r2SCAN shifted to the HSE06 gap predicts that K2HfF6 (C2/c) has a principal index of refraction at λ = 589 nm with vibration direction 24° from c of 1.48, a b-axis refractive index at 589 nm of 1.50 and a refractive index at 589 nm for light polarized at 23° to a of 1.51. Measurements on it find a refractive index of 1.449 (monoclinic, single crystal, least principal value).
r²SCAN gives TiV2Mn3 (P4/mmm, #123) an imaginary part of the interband dielectric function at 0.5 eV of 43, an imaginary part of the interband dielectric function at 0.75 eV of 43, an imaginary part of the interband dielectric function at 1 eV of 43, an imaginary part of the interband dielectric function at 1.25 eV of 26, an imaginary part of the interband dielectric function at 1.5 eV of 22 and an imaginary part of the interband dielectric function at 2 eV of 18.